Computed values

- Ba2MnReSb4 (space group #119): SevenNet-0 (machine-learned potential) formation energy -0.37 eV per atom